First-principles data

- Sc2InS (R-3m): LDA (VWN) density of states N(E) averaged over approximately EF ± 0.2 eV 0.521 states/eV per atom, ⟨vF⟩ 4.071 10⁵ m/s
- Au8TaTi (Cmmm, No. 65): SOGGA density of states N(E) averaged over approximately EF ± 0.2 eV 0.522 states/eV per atom
- AlMo4NbPt2 (P-4m2, No. 115): r2SCAN+SOC density of states N(E) averaged over approximately EF ± 0.2 eV 0.764 states/eV per atom
- Pb2Y (Cmcm, No. 63): HSE density of states N(E) averaged over approximately EF ± 0.2 eV 0.457 states/eV per atom
- CoRhTaZn (I-4m2, No. 119): optB86b-vdW density of states N(E) averaged over approximately EF ± 0.2 eV 0.376 states/eV per atom, ⟨vF⟩ 5.115 10⁵ m/s
- AlC2SnTi4 (P-6m2, No. 187): r2SCAN+SOC density of states N(E) averaged over approximately EF ± 0.2 eV 0.344 states/eV per atom
- InPt3 (P6_3/mmc, No. 194): BEEF-vdW density of states N(E) averaged over approximately EF ± 0.2 eV 0.918 states/eV per atom, E − E(Pm-3m) 39.87 meV atom⁻¹
- SeTeZr (C2/m, No. 12), uniaxial strain ε = -1.6% along [100]: vdW-DF-cx density of states N(E) averaged over approximately EF ± 0.2 eV 0.133 states/eV per atom
- CoNiPd (Imm2, No. 44): HSE density of states N(E) averaged over approximately EF ± 0.2 eV 0.316 states/eV per atom, degree of spin polarisation around EF -29.52 %, maximum spin magnetic moment on a single atom 2.377 μB
- Pd3PtSr2 (R-3m, No. 166): SCAN+rVV10 density of states N(E) averaged over approximately EF ± 0.2 eV 0.500 states/eV per atom
- Nb3W (Pm-3n), +1.12% shear strain between [001] and [110]: vdW-DF3-opt2 density of states N(E) averaged over approximately EF ± 0.2 eV 1.221 states/eV per atom, ΔE vs. the undeformed cell -0.015 meV atom⁻¹, shearing stress 0.029 GPa
- NaCl-type AlAs: DFT-LDA density of states N(E) averaged over approximately EF ± 0.2 eV 0.412 states/eV per atom, ⟨vF⟩ 7.505 10⁵ m/s
- AgCu2Pd3 (P-3m1, No. 164): r2SCAN+D3(BJ) density of states N(E) averaged over approximately EF ± 0.2 eV 0.433 states/eV per atom
- ordered TiMoGe0.5Si0.5 (P4mm, No. 99), at the lattice parameters of Ti2V2GeSi: LAK density of states N(E) averaged over approximately EF ± 0.2 eV 0.521 states/eV per atom
- ZrTaSi (P-62m): OFR2 density of states N(E) averaged over approximately EF ± 0.2 eV 0.938 states/eV per atom
- Ta3B2 (P4/mbm): DFT-LDA density of states N(E) averaged over approximately EF ± 0.2 eV 0.265 states/eV per atom